Formula  Case  Theory  Remark  Result
gas-phase reaction AlH2(NEtMe) → AlH2(NHMe) + C2H4  -  r2SCAN-D4//PBE0-D3(BJ)  not checked against measurements  one-step activation enthalpy at 298 K 300.2 kJ/mol
the gas-phase reaction SiCl(CH3)3 + SiH3OSiOSiH3 → Si(CH3)3(SiCl(OSiH3)2)  second reactant: a molecular model of a twofold Si, which is a silylene; surface modeled: silica  PW6B95-D3(BJ)//ωB97X-D3(BJ)  not checked against measurements  activation enthalpy at 298 K relative to the separated reactants on the singlet surface 54.3 kJ/mol
gas-phase ligand exchange between PtCl2(CO)2 and Al(CH3)3 to form Pt(CH3)Cl(CO)2 and Al(CH3)2Cl  -  r2SCAN-D4//ωB97X-D3(BJ)  not checked against measurements  activation enthalpy at 298 K relative to the separated reactants on the singlet surface -9.2 kJ/mol
the gas-phase addition RuOF4 + HCl → Ru(OH)ClF4  -  PW6B95-D3(BJ)//ωB97X-D3(BJ)  not checked against measurements; a structure keeps a stray imaginary mode; spin-contaminated  activation enthalpy at 298 K relative to the separated reactants on the singlet surface 139.2 kJ/mol
gas-phase reaction cyclo[CH(SiH3)CHCHCHCH] → CpH + SiH2  -  r2SCAN+rVV10//PBE0-D3(BJ)  the same calculation in ωB97M-V missed its lab check on main-group barriers; the saddle lies below the separated products  ΔH‡(298 K), single step 263.0 kJ/mol
the gas-phase silylation RhH(CO)4 + Si2H6 → Rh(SiH3)(CO)4 + SiH4  -  PW6B95-D3(BJ)//ωB97X-D3(BJ)  not checked against measurements  activation enthalpy at 298 K relative to the separated reactants on the singlet surface 193.6 kJ/mol
gas-phase reaction SnCl3(OiPr) → SnHCl3 + Me2CO  -  CCSD(T)//PBE0-D3(BJ)  not checked against measurements  one-step activation enthalpy at 298 K 193.0 kJ/mol
gas-phase reaction In(dmap) + H2O → In(OH) + Hdmap  dmap: 1-dimethylamino-2-propoxo  PBE0-D3(BJ)  not checked against measurements; the saddle lies below the separated products; the reactants first form a complex; the barrier from the reactants' complex may be much higher  enthalpy of activation at 298 K (one step, relative to separated reactants) -40.6 kJ/mol; activation entropy at 298 K and 1 bar for a single step, relative to separated reactants -159 J/(mol K)
gas-phase silylation reaction Zn(CH3)2 + Si2H6 → Zn(SiH3)(CH3) + SiH3CH3  -  CCSD(T)//ωB97X-D3(BJ)  not checked against measurements; its basis overbinds saddles with such heavy atoms, so the barrier is probably too low  activation enthalpy at 298 K relative to the separated reactants on the singlet surface 154.5 kJ/mol
gas-phase reaction Al(C2H5)2(dmap) → Al(CH3N(CH2)CH2CH(CH3)O)(C2H5) + C2H6  dmap: 1-dimethylamino-2-propoxide  ωB97M(2)//PBE0-D3(BJ)  the same calculation in ωB97M-V missed its lab check on main-group barriers  ΔH‡(298 K), single step 233.7 kJ/mol
the gas-phase reaction AlH2Cp → AlH + CpH  -  optB88-vdW//PBE0-D3(BJ)  the same calculation in ωB97M-V missed its lab check on main-group barriers; the saddle lies below the separated products; a bond opens before this saddle, over an unknown barrier  ΔH‡(298 K), single step 185.8 kJ/mol
gas-phase reaction RuO4 + Si(NH2)(OSiH3)3 → RuO3(NHSi(OSiH3)3)(OH)  second reactant: a molecular model of an amino group on oxide; surface modeled: silicon oxynitride  ωB97M-V//ωB97X-D3(BJ)  not checked against measurements; spin-contaminated; part of the path wasn't followed, so the barrier may be higher  activation enthalpy at 298 K relative to the separated reactants on the singlet surface 129.6 kJ/mol
the gas-phase reaction Mo(OiPr)6 + NH3 → Mo(NH2)(OiPr)5 + iPrOH  -  r2SCAN-D4//PBE0-D3(BJ)  not checked against measurements; the barrier from the reactants' complex may be much higher  enthalpy of activation at 298 K (one step, relative to separated reactants) 86.5 kJ/mol
MoCl4 + CH3OH → Mo(CH3O)Cl3 + HCl (gas-phase protonolysis)  -  r2SCAN-D4//ωB97X-D3(BJ)  the same calculation in ωB97M-V missed its lab check on activation energies; the saddle lies below the separated products  enthalpy of activation at 298 K (triplet pathway, from separated reactants) -9.5 kJ/mol
gas-phase reaction of Ru(C6H6) with H2O giving the oxidative-addition product RuH(C6H6)(OH)  -  ωB97M-V//ωB97X-D3(BJ) (ωB97X-V for some structures)  this method missed its lab check on activation energies  activation enthalpy at 298 K relative to the separated reactants on the singlet surface 31.6 kJ/mol
gas-phase reaction Sc(iPr)3 → ScH(iPr)2 + propene  -  r2SCAN-D4//PBE0-D3(BJ)  not checked against measurements; the saddle lies below the separated products  one-step activation enthalpy at 298 K 62.6 kJ/mol
the gas-phase reaction Si(OMe)3(StBu) → Si(OMe)3(SH) + Me2C=CH2  -  PBE0-D3(BJ)  not checked against measurements  one-step activation enthalpy at 298 K 195.5 kJ/mol; ΔS^‡ for one step at 298 K, 1 bar 15 J/(mol K)
gas-phase reaction Al(N(CH3)2)2(CH3) → AlH(N(CH3)2)(CH3) + CH3NCH2  -  r2SCAN+rVV10//PBE0-D3(BJ)  the same calculation in ωB97M-V missed its lab check on main-group barriers; the saddle lies below the separated products  ΔH‡(298 K), single step 158.5 kJ/mol
gas-phase silylation reaction MoOF4 + SiH4 → MoO(SiH3)F3 + HF  -  ωB97M-V//ωB97X-D3(BJ) (ωB97X-V for some structures)  not checked against measurements  activation enthalpy at 298 K relative to the separated reactants on the singlet surface 187.7 kJ/mol
the gas-phase reaction SiH2(NMe2)2 + HF → SiHF(NMe2)2 + H2  -  ωB97M-V//PBE0-D3(BJ)  not checked against measurements; the barrier from the reactants' complex may be much higher  enthalpy of activation at 298 K (one step, relative to separated reactants) 95.5 kJ/mol; Gibbs free energy of activation at 298 K and 1 bar (one step, relative to separated reactants) 140 kJ/mol; Gibbs free energy of activation at 500 K and 1 bar (one step, relative to separated reactants) 172 kJ/mol; Gibbs free energy of activation at 700 K and 1 bar (one step, relative to separated reactants) 204 kJ/mol
gas-phase reaction Bi(OEt)3 + NH3 → Bi(NH2)(OEt)2 + EtOH  -  CCSD(T)//PBE0-D3(BJ)  not checked against measurements; the saddle lies below the separated products; the barrier from the reactants' complex may be much higher  enthalpy of activation at 298 K (one step, relative to separated reactants) 36.8 kJ/mol
addition reaction MoOF4 + HI → Mo(OH)F4I in the gas phase  -  r2SCAN-D4//ωB97X-D3(BJ)  not checked against measurements  activation enthalpy at 298 K relative to the separated reactants on the singlet surface 88.3 kJ/mol
gas-phase reaction SiCl3OCH(CH2N(CH3)2)(CH3) → CH3N(CH3)CH2CHCH2 + SiCl3OH  -  RPBE//PBE0-D3(BJ)  the same calculation in ωB97M-V missed its lab check on main-group barriers  ΔH‡(298 K), single step 187.6 kJ/mol
gas-phase reaction SiCl(CH3)3 + Si(OH)2(OSiH3)2 → Si(CH3)3(OSi(OH)(OSiH3)2) + HCl  second reactant: a molecular model of a geminal silanol; surface modeled: silica  ωB97M-V//ωB97X-D3(BJ)  not checked against measurements  activation enthalpy at 298 K relative to the separated reactants on the singlet surface 93.0 kJ/mol